First-principles data

rev-vdW-DF2 run on reaction RhCp(CO)2* + O* → Rh(CO)2* + cyclo[CH(O)CHCHCHCH]* on Rh(100) (remark: this method puts whole depositions too far uphill; an adsorbate's ring lies on the surface, and has nearly left its metal) finished: energy of reaction with all species adsorbed separately = -0.02 eV
rev-vdW-DF2 run on step CH₃CH₂OH* → CH₂CH₂OH* + H* on DMPD-precovered Ru(0001) (1.3 DMPD/nm²), 1.59 nm² cell, dmpd: 2,4-dimethylpentadienyl (remark: not checked against measurements) finished: energy of reaction with all species adsorbed separately = -0.18 eV
r2SCAN+rVV10 run on otherwise clean Ge(001)-2×1 with one P atom as the first atom's dimer partner, reaction Cl* + H* → HCl(g) (recombinative desorption) at neighbouring atoms of two dimers in one row (Ge-Cl and Ge-H), periodic surface cell, 2.56 nm² (remark: not checked against measurements) finished: energy of reaction to the separated products = 2.12 eV, energy of reaction to the adsorbed products (desorption not included) = 1.81 eV, energy required to desorb the gaseous product = 0.31 eV
r2SCAN+rVV10//rev-vdW-DF2 run on surface reaction SiH₂I₂* → SiHI₂* + H* on CsCl-type RuSi (110), Ru/Si-terminated, carrying 14.4 Si per nm² beforehand, cell cross-section 0.97 nm^2 (remark: not checked against measurements; the surface itself rearranges) finished: energy of reaction with all species adsorbed separately = -0.51 eV
HSE06-D3(BJ)//r2SCAN+rVV10 run on β-Si3N4(0001) with 6.0 OH and 6.0 NH per nm², etch step (*N)2(*NH)Si(OH) + HF(g) + NH3(g) → (*N)(*NH)SiF(OH) + *NH + NH3(g) (HF breaking the Si-N back bond (to *N), with NH3 as the proton's relay), 1.50 nm² cell (remark: not checked against measurements; the surface is metastable, as it has a lower form) finished: relative energy of the separated products (separated reactants = 0) = 0.06 eV, energy of the separated products relative to the separated reactants for the best site found = -0.16 eV, adsorbed product complex energy with respect to the isolated reactants = -0.29 eV
r2SCAN+rVV10//rev-vdW-DF2 run on cyclo[CH(SiCl₂)CHCHCHCH](ads) → cyclo[CH(SiCl)CHCHCHCH](ads) + Cl(ads) on Mo/Si-terminated MoSi₂(110) (tetragonal phase) (remark: not checked against measurements) finished: energy of reaction with all species adsorbed separately = -0.03 eV
optB88-vdW//rev-vdW-DF2 run on surface reaction between Zn(C₂H₅)* and PtF₆* giving Zn(C₂H₅)F* and PtF₅* on platinum (111) (remark: this method puts whole depositions too far uphill) finished: energy of reaction with all species adsorbed separately = -0.61 eV
rev-vdW-DF2 run on reaction Hf(N(CH3)2)2(NH2)(Cp)* → Hf(HN(CH3)2)(N(CH3)2)Cp(NH)* on Hf/N-terminated HfN(100) (remark: this method puts whole depositions too far uphill) finished: energy of reaction with all species adsorbed separately = 0.90 eV
optB88-vdW//rev-vdW-DF2 run on CH₃CH₂CH₂CH₃(ads) → CH₃CH₂CH₂CH₂(ads) + H(ads) on Al/Cu-terminated η2-CuAl(001) in the b < c < a axis setting (remark: not checked against measurements) finished: energy of reaction with all species adsorbed separately = -0.11 eV
RPBE//rev-vdW-DF2 run on H abstraction from CH₃CH₂OH* to give CH₂CH₂OH* and H* on Mo(110) bearing 1.7 PhEt per nm², 1.75 nm² cell, PhEt: ethylbenzene (remark: not checked against measurements; the search may have missed a lower arrangement of the layer) finished: energy of reaction with all species adsorbed separately = -0.06 eV
rev-vdW-DF2 run on reaction Ni(CH3N(CH3)CH2C(CH3)O)(dmap)* → Ni(dmap)* + CH3N(CH3)CH2C(CH3)O* on Al-terminated NiAl(100), dmap: 1-dimethylamino-2-propoxide (remark: this method puts whole depositions too far uphill; close to its periodic image, so may depend on the cell's size) finished: energy of reaction with all species adsorbed separately = -1.12 eV
rev-vdW-DF2 run on cleavage of SiH₃Cl* into SiH₂Cl* and H* on the (111) face of Ni/Si-terminated NiSi predosed with 1.9 acac per square nanometre, 1.54 nm² cell, acac: acetylacetonate (remark: not checked against measurements) finished: energy of reaction with all species adsorbed separately = -0.92 eV
optB88-vdW//rev-vdW-DF2 run on reaction Al(CH3CH(CH2)CH3)Cl* → AlCl* + CH3CH(CH2)CH3* on Al/Cu-terminated θ-CuAl2(101) (remark: this method puts whole depositions too far uphill) finished: energy of reaction with all species adsorbed separately = 0.17 eV
PBE0-D3(BJ) on r2SCAN+rVV10 geometries run on amorphous SnO2, reaction Sn-O + NH3 → Sn-NH2 + H-O of one molecule with one Sn-O bond, at one 2.01 Å bond picked for a low transition state, with the attacked Sn bonded to 6 O, and the leaving O to 3 Sn at angles of 132° and 138° to the bond (remark: the same calculation in r2SCAN+rVV10 missed its lab check on reaction energies; a learned potential made the glass; other bonds change too; the search is unsure in glasses with a metal; the attacked bond doesn't fully break) finished: reaction energy relative to the gas-phase molecule and the pristine glass (negative = exothermic) = -0.49 eV
rev-vdW-DF2 on r2SCAN+rVV10 geometries run on amorphous SiO₂ structure of typical density obtained via bond-switching moves, reaction Si-O + HBr → Si-Br + H-O of one molecule with one Si-O bond, scission of a representative 1.6 Å bond, with 4 O around the attacked silicon and 2 Si subtending 155° at the leaving oxygen (remark: the same calculation in r2SCAN+rVV10 missed its lab check on reaction energies; the glass is a bond-switching model; the attacked bond doesn't fully break) finished: reaction energy relative to the gas-phase molecule and the pristine glass (negative = exothermic) = 1.45 eV
r2SCAN+rVV10//rev-vdW-DF2 run on reaction Ti(C6H6)2* → Ti(cyclo[CCHCHCHCHCH])(C6H6)* + H* on N/Ti-terminated TiN(100) (remark: this method puts whole depositions too far uphill) finished: energy of reaction with all species adsorbed separately = -0.14 eV
HSE06-D3(BJ)//r2SCAN+rVV10 run on Ge(001) 2×1 surface without co-adsorbates, reaction SiH2Cl* → SiH2* + Cl* (decomposition of an adsorbed fragment; the group's Cl moves to a surface Ge atom that is three or more bonds from its site, and its Si atom bonds to a surface Ge atom that is two bonds from its site) at the two atoms of one dimer (Ge-SiH2Cl and Ge-Cl), periodic surface cell, 2.56 nm² (remark: not checked against measurements; the reference surface relaxed to a lower form) finished: ΔE_rxn, product at the best site found = 0.08 eV
rev-vdW-DF2 run on reaction Ir(Cp)* + O* → Ir(cyclo[CCHCHCHCH])* + OH* on Ir(100) (remark: this method puts whole depositions too far uphill; an adsorbate's ring lies on the surface, and has nearly left its metal) finished: energy of reaction with all species adsorbed separately = 0.15 eV
r2SCAN+rVV10 run on hydrogenated amorphous silicon, with 10% H (modelled as H12Si108), reaction Si-Si + H2S → Si-SH + H-Si of one molecule with one Si-Si bond, mean over 3 typical bonds (remark: this method missed its lab check on reaction energies; a learned potential made the glass; some cells of the glass have a lower form; many such bonds gave no path; at some sites the attacked bond doesn't fully break) finished: reaction energy relative to the gas-phase molecule and the pristine glass (negative = exothermic) = 0.95 eV
r2SCAN on r2SCAN+rVV10 geometries run on non-crystalline SiOₓ of composition x = 1.75 (Si₄₀O₇₀ cell), reaction Si-O + HCl → Si-Cl + H-O of one molecule with one Si-O bond, lowest value found among bonds of this type (remark: the same calculation in r2SCAN+rVV10 missed its lab check on reaction energies; the glass is a bond-switching model) finished: reaction energy relative to the gas-phase molecule and the pristine glass (negative = exothermic) = -0.07 eV
r2SCAN+rVV10//rev-vdW-DF2 run on fragmentation of adsorbed CH₃CCHCCH into CH₃CCHC and CH adspecies on Al-terminated Ni₂Al₃(10-11) (remark: not checked against measurements) finished: energy of reaction with all species adsorbed separately = -1.19 eV
rev-vdW-DF2//r2SCAN+rVV10 run on uncovered (0001) face of alpha-phase Al₂O₃, reaction BCl3 → BCl2* + Cl* (dissociative adsorption), periodic surface cell, 1.37 nm² (remark: not checked against measurements; the product has a lower form) finished: E(product) − E(separated reactants) = -2.04 eV
r2SCAN+rVV10 run on LiF(100), ligand transfer F* + Al(NMe2)3 → NMe2* + AlF(NMe2)2, which hands NMe2 to a top Li atom (originally bonded to 5 F), 1.18 nm² cell (remark: not checked against measurements; a surface atom is also pulled from its site) finished: final-state energy before desorption, relative to the separated reactants = 0.70 eV
optB88-vdW//rev-vdW-DF2 run on RhF₃(ad) → RhF₂(ad) + F(ad) on Al/Rh-terminated RhAl(110) precovered with 3.0 × 10¹⁴ Cl atoms/cm², cell cross-section 1.01 nm^2 (remark: this method puts whole depositions too far uphill) finished: energy of reaction with all species adsorbed separately = -0.28 eV
RPBE//rev-vdW-DF2 run on dissociation step *Al(CH₃)₂F → *Al(CH₃)F + *CH₃ on the (110) facet of RuAl terminated by both Al and Ru (remark: this method puts whole depositions too far uphill) finished: energy of reaction with all species adsorbed separately = -0.04 eV
RPBE//r2SCAN+rVV10 run on chlorinated monoclinic HfO2(-111), with 9.2 Cl per nm², ligand transfer Cl* + Si(CH3)3(NMe2) → NMe2* + SiCl(CH3)3, which hands NMe2 to a top Hf atom (originally bonded to 4 O and 3 Cl), 1.31 nm² cell (remark: not checked against measurements; a far lower form of the product probably exists; includes the strain of a crowded layer; the product has a lower form) finished: ΔEr from isolated reactants to desorbed products = 0.73 eV, E_des(product) = -0.83 eV
RPBE//r2SCAN+rVV10 run on Si₀.₅Ge₀.₅(100)-(2×1) with its dimer atoms each bearing one F, etch step (*Ge)GeF3 + *Ge-F → *Ge + *Ge + GeF4(g) (GeF4 leaving, with a neighbour's F; once the site has reacted with 2 F2), 1.22 nm^2 surface supercell (remark: r2SCAN+rVV10 missed its lab check on desorption; one random arrangement of the alloy) finished: E_rxn to the isolated products = 0.06 eV, E_des(product) = -0.30 eV
optB88-vdW//rev-vdW-DF2 run on reaction of adsorbed Si₂H₆ with adsorbed chlorine to form adsorbed SiH₃SiH₂ and adsorbed HCl on Co/Si-terminated CoSi(100) carrying 8.5 preadsorbed Cl atoms per nm², cell cross-section 1.17 nm^2 (remark: not checked against measurements; the surface itself rearranges; it may split as it lands; the layer rearranges into a higher form than its reference, and a lower one may exist) finished: energy of reaction with all species adsorbed separately = 0.81 eV
RPBE//rev-vdW-DF2 run on reaction NH* → H* + N* on Al/Co-terminated CoAl(110) precovered with 14.3 Al per nm², cell cross-section 0.91 nm^2 (remark: not checked against measurements; the surface itself rearranges) finished: energy of reaction with all species adsorbed separately = -0.09 eV
r2SCAN+rVV10//rev-vdW-DF2 run on bond scission step c-[C(CH₃)(SiI₂)CHCHCHCH]* → c-[C(CH₃)(SiI)CHCHCHCH]* + I* on the Sc/Si termination of ScSi(010) (lattice constants c < a < b) (remark: not checked against measurements; a pose with a barely broken bond is lower) finished: energy of reaction with all species adsorbed separately = -0.78 eV
RPBE//r2SCAN+rVV10 run on monoclinic ZrO₂(-111) bearing 4.5 bridging OH per nm² (hydroxylated), reaction O-H* + Zr(MeCp)2Me(OMe) → O-Zr(MeCp)2(OMe)* + CH4 (first ligand exchange), slab area 1.33 nm² per cell (remark: not checked against measurements) finished: ΔE from infinitely separated reactants to infinitely separated products = -0.67 eV, reaction energy ΔE at the best site sampled, with reactants and products at infinite separation = -0.99 eV, reaction energy ΔE from non-interacting reactants to adsorbed products, desorption not included = -0.45 eV, ΔE_des (gaseous product) = -0.23 eV
PBE0-D3(BJ) on r2SCAN+rVV10 geometries run on GeO₂ with an amorphous structure, reaction Ge-O + CH3OH → Ge-OCH3 + H-O of one molecule with one Ge-O bond, 3 typical bonds, averaged (remark: the same calculation in r2SCAN+rVV10 missed its lab check on reaction energies; a learned potential made the glass; at some sites the attacked bond doesn't fully break) finished: reaction energy relative to the gas-phase molecule and the pristine glass (negative = exothermic) = 0.48 eV